First-principles data

Formula & Symmetry & System & Functional & Remark & Result \\
\hline
orthorhombic FeCoPd$_{2}$ & Pmmm & (110) surface plane, 4.4 Å film & r2SCAN & - & electronic DOS in a window of about ±0.2 eV centered on the Fermi energy 0.527 states/eV per atom; spin polarization near the Fermi level -40.51 %; highest spin magnetic moment among all atomic sites 3.368 μ_B \\
Hg & - & (001) slab, about 8 Å thick, with Li for the outermost Hg & PBE & - & electronic DOS in a window of about ±0.2 eV centered on the Fermi energy 0.512 states/eV per atom \\
trigonal ordered GaP$_{0.5}$Sb$_{0.5}$ & P3m1 & - & PBE & - & electronic DOS in a window of about ±0.2 eV centered on the Fermi energy 0.043 states/eV per atom \\
Ge2SiC & Cm & - & r2SCAN & doubtful & electronic DOS in a window of about ±0.2 eV centered on the Fermi energy 0.319 states/eV per atom \\
tetragonal RhCuAl$_{2}$ & P4/mmm & (110) surface plane, 4.2 Å film & PBEsol & - & electronic DOS in a window of about ±0.2 eV centered on the Fermi energy 0.587 states/eV per atom \\
Ni2SiGe & Pmc21 & (110) surface, 8.7 Å film & PBE & - & electronic DOS in a window of about ±0.2 eV centered on the Fermi energy 0.373 states/eV per atom \\
orthorhombic PtPdSi$_{2}$ & Pmc2$_{1}$ & (010) surface plane, 6.0 Å film & r²SCAN+SOC & - & electronic DOS in a window of about ±0.2 eV centered on the Fermi energy 0.469 states/eV per atom \\
orthorhombic IrPtO$_{4}$ & Cmmm & - & PBE & - & electronic DOS in a window of about ±0.2 eV centered on the Fermi energy 0.698 states/eV per atom \\
TaNbC2 & P-6m2 & (11-20) surface, 4.5 Å film & r2SCAN & - & electronic DOS in a window of about ±0.2 eV centered on the Fermi energy 0.539 states/eV per atom \\
monoclinic NiCu$_{5}$ & C2/m & (010) surface plane, 7.2 Å film & PBEsol & - & electronic DOS in a window of about ±0.2 eV centered on the Fermi energy 0.434 states/eV per atom \\
VPdNi & Imm2 & (110) surface, 8.6 Å film & PBE & - & electronic DOS in a window of about ±0.2 eV centered on the Fermi energy 1.262 states/eV per atom \\
trigonal VNbN$_{2}$ & P3m1 & (11-20) surface plane, 4.7 Å film & PBE & - & electronic DOS in a window of about ±0.2 eV centered on the Fermi energy 0.511 states/eV per atom \\
TaWMo2 & Cmm2 & (010) surface, 11.4 Å film & PW91 & - & electronic DOS in a window of about ±0.2 eV centered on the Fermi energy 0.737 states/eV per atom \\
rhombohedral Pt$_{2}$Bi$_{3}$Sb & R-3 & (0001) surface plane, 11.9 Å film & PBE & - & electronic DOS in a window of about ±0.2 eV centered on the Fermi energy 0.599 states/eV per atom \\
monoclinic Fe$_{6}$SSe$_{5}$ & Pm & 2D form, 2 layers & LDA & doubtful & electronic DOS in a window of about ±0.2 eV centered on the Fermi energy 0.703 states/eV per atom \\
cubic InTe & Fm-3m & (110) surface plane, 8.7 Å film & PBEsol & doubtful & electronic DOS in a window of about ±0.2 eV centered on the Fermi energy 0.459 states/eV per atom \\
diamond cubic Sn & - & (111) surface plane, 11.3 Å film, hydrogen-capped & PW91 & - & electronic DOS in a window of about ±0.2 eV centered on the Fermi energy 0.026 states/eV per atom; surface energy referenced to the bulk and molecular H$_{2}$ 0.317 J/m^2 \\
monoclinic ordered Hf$_{0.5}$Ti$_{0.5}$SSe & P2/m & 2D form, 1 layer & optB88-vdW & doubtful & electronic DOS in a window of about ±0.2 eV centered on the Fermi energy 0.105 states/eV per atom \\
monoclinic Ni$_{3}$Sn$_{2}$Sb$_{2}$ & C2/m & (110) surface plane, 11.3 Å film & LDA & - & electronic DOS in a window of about ±0.2 eV centered on the Fermi energy 0.360 states/eV per atom \\
cubic Ni$_{3}$Si & Pm-3m & (111) surface plane, 4.0 Å film & PBE & - & electronic DOS in a window of about ±0.2 eV centered on the Fermi energy 1.170 states/eV per atom \\
PtPdSi & I-4m2 & (100) surface, 10.1 Å film & LDA & - & electronic DOS in a window of about ±0.2 eV centered on the Fermi energy 0.350 states/eV per atom \\
CaCo$_{2}$As$_{2}$ & - & (101) slab, about 11 Å thick (on the ordered crystal's own axes), with P for the outermost As & PBE & - & electronic DOS in a window of about ±0.2 eV centered on the Fermi energy 0.697 states/eV per atom; spin polarization near the Fermi level 7.00 %; highest spin magnetic moment among all atomic sites 0.472 μ_B \\
B2 CoAl & Pm-3m & (110) surface plane, 8.0 Å film & vdW-DF-cx & - & electronic DOS in a window of about ±0.2 eV centered on the Fermi energy 0.710 states/eV per atom \\
PdSn4 & Ccce & (110) surface, 5.6 Å film & PBEsol & - & electronic DOS in a window of about ±0.2 eV centered on the Fermi energy 0.378 states/eV per atom \\